DFT results

(101)-oriented α-cristobalite SiO2 with a single-silanol surface concentration of 4.9 × 10¹⁴ cm⁻², C atom (in C2H6ClSi; bonded to 3 H and Si; one of 2 alike) of the adsorbed product of the step O-H* + SiMe3Cl → O-SiMe2Cl* + CH4, coverage 0.61 per nm² by r²SCAN+rVV10 (remark: the product may have lower forms) -> bond distance R(C–H) 1.09 Å, bond distance R(C–Si) 1.84 Å, height above the topmost non-hydrogen atom of the adsorbate-free surface 1.6 Å
tetragonal CuAl2 in No. 140, randomly distributed Al_Cu substitutional defects, 2.9 per 100 lattice sites, or 9% of the Cu sites by PBEsol -> calculated density 4.31 g/cc, volume change relative to the perfect crystal with the same number of lattice sites (uncertainty at least 0.5 percentage points) 1.3 %
surface reaction cyclo[CH(O)CHCHCHCH](a) → CHCHCHCHCHO(a) on the Rh(111) facet by optB88-vdW//rev-vdW-DF2 (remark: the same calculation in rev-vdW-DF2 missed its lab check) -> E_TS − E_IS, with the adsorbed reactant as initial state 0.67 eV
polar orthorhombic (Pca21) ZrO2 with Se on 6.25% of the anion sites, stress-free, Zr32O60Se4 cell, single domain, axis 1 the long one and 3 along the polarization as counted from fluorite by LDA (remark: not checked against measurements) -> elastic tensor component C11 375 GPa, elastic tensor component C22 360 GPa, elastic tensor component C33 284 GPa, elastic tensor component C23 118 GPa, elastic tensor component C13 120 GPa, elastic tensor component C12 158 GPa
amorphous Si3N4 with NH2 and NH surface densities of 4.3 and 4.3 nm⁻², etch step (*N)2SiF2 + HCl(g) → (*N)SiClF2 + *NH (HCl breaking the Si-N back bond; once the site has reacted with 1 HF; the site also has a dative bond to *NH), at the Si that starts bonded to F at 1.64, F at 1.68, N at 1.86, N at 1.96 and N at 1.97 Å, whose 1.86 Å bond breaks, 1.16 nm² cell by HSE06-D3(BJ)//r²SCAN+rVV10 (remark: one patch of a glass that a learned potential made; one site of one small amorphous model; the saddle covers only a later part of the step; the surface is metastable, as it has a lower form) -> calculated thin-slab band gap including surface states at the transition state 4.60 eV
substitutional N on the O site in amorphous In-Zn-O (In:Zn = 1:3), at an O site originally bonded to Zn at 1.93 Å, Zn at 1.96 Å, In at 2.17 Å, Zn at 2.19 Å by HSE06 (relaxed in HSE06) (remark: a learned potential made the glass; not checked against measurements, and a related check on crystals missed; one site in one model) -> correlation energy U -0.27 eV
an isolated pair of neutral Si and Xe atoms, lowest electronic state found, relative to the separate atoms by scalar-relativistic MP2 (remark: not checked against measurements) -> interaction energy at a separation of 0.45 Å 1881.7 eV, interaction energy at a separation of 0.5 Å 1408.5 eV, interaction energy at a separation of 0.6 Å 847.0 eV, interaction energy at a separation of 0.7 Å 518.7 eV, interaction energy at a separation of 0.8 Å 325.3 eV, interaction energy at a separation of 0.9 Å 213.7 eV
In2O3 (amorphous), O atom (bonded to 4 In; 3.45 Å from the defect) at an O vacancy holding one H (charge -1; as H on metal; the missing O was bonded to 3 In; nearest metals In at 1.4 Å, In at 1.9 Å, In at 2.3 Å, In at 3.1 Å and In at 3.8 Å) by r²SCAN (remark: not checked against measurements; a learned potential made the glass; metals trap two of the electrons, and in HSE06 such forms are almost never as stable as charge +1; without the cell's charged background, about 0.2 eV higher per unit of positive charge; with the core hole its sign may differ) -> O 1s binding energy shift in the initial-state approximation, relative to the O mean in the pristine film 0.11 eV, O 1s binding energy shift without final-state effects, relative to the same atom in the absence of the defect 0.07 eV
InCl2 + rearranged NC4H8⁺ + 2e⁻ channel in the electron ionization of gas-phase InCl2(NC4H8), ligand: pyrrolidino by B2GP-PLYP-D3(BJ)//ωB97X-D3(BJ) (remark: not checked against measurements) -> E_th (thermochemical, 0 K) 7.56 eV
amorphous TiO2 film surface with an areal OH density of 4.1/nm², reaction O-H* + Hf(NMe2)4 → O-Hf(NMe2)3* + HNMe2 (Hf(NMe2)4 = tetrakis(dimethylamido)hafnium) at a full inhibitor layer of ethanol (bound by EtOH + OH* → C2H5O* + H2O; 4.1 per nm²), less one molecule per cell,, 1.46 nm² cell by optB88-vdW//r²SCAN+rVV10 (remark: not checked against measurements; one patch of a glass that a learned potential made) -> E_TS − E(separated reactants) -0.62 eV, E_a from the adsorbed state 1.24 eV, increase in TS energy caused by the inhibitor, relative to the uninhibited surface, each at its best site 1.56 eV, ΔE, separated reactants → adsorbed products -2.36 eV, overall reaction energy, separated reactants to separated products -1.65 eV
gas-phase dissociative electron attachment e⁻ + V(iPr)Cl3 → V(iPr)Cl2 + Cl⁻ by B2GP-PLYP-D3(BJ)//ωB97X-D3(BJ) (remark: not checked against measurements; spin-contaminated) -> E_th (thermochemical, 0 K) -0.20 eV
B1 MgO, pair made of a vacant O site and a vacant Mg site, charge +1, spin 1/2, about C4v symmetry, nucleus: Mg with 6 O at 2.06 to 2.15 Å, 2.15 Å from the atom with the most spin, mean of 4 alike by HSE06 (remark: the isotropic part lacks core polarization) -> ²⁵Mg A-tensor eigenvalue closest to zero 1.60 MHz, intermediate-magnitude principal value of the ²⁵Mg hyperfine tensor 2.29 MHz, ²⁵Mg principal hyperfine coupling constant of largest magnitude 2.34 MHz
cleavage of the Si–N bond by HF in water for the Si(OH)3-NHBH2 cluster model of SiBN, 3 further explicit waters, etchant at 1 mol/L, associative path by PBE0-D3(BJ)/SMD//B3LYP-D4 (remark: this method missed its lab check; the change with temperature is unreliable; ωB97M-V's Si-N barriers are far below those from measured etch rates) -> log₁₀(k_TST/s⁻¹) per bond (80 °C, [etchant] = 1 M) 1.0
gas-phase dissociative ionization e⁻ + Ta(NtBu)H3 → Ta(NtBu)H2⁺ + H + 2 e⁻ by B2GP-PLYP-D3(BJ)//ωB97X-D3(BJ) (remark: not checked against measurements) -> E_th (thermochemical, 0 K) 10.19 eV
wurtzite AlN in P63mc, C on N's site next to a vacancy of Al, charge -1, spin 1/2, about Cs symmetry, nucleus: N with 4 Al at 1.88 to 1.90 Å, 2.91 Å from the atom with the most spin, mean of 2 alike by r²SCAN on HSE06 geometries (remark: this charge is never the stable one; in a test radical the isotropic part was over 25% off the all-electron value) -> ¹⁴N Fermi contact hyperfine constant 4.08 MHz, b(¹⁴N) in A∥ = a + 2b 2.27 MHz
H interstitial near the SiO2–Si(110) interface, 2.2 Å into the Si from interface 1, bonded to 2 Si at charge +1, bonded to 1 Si at charge -1, Fermi level at the VBM of Si, against H2 molecules by HSE06 (remark: one site in one model; not checked against measurements) -> E_f (q = +1) 0.47 eV, E_f (q = 0) 1.72 eV, E_f (q = -1) 2.34 eV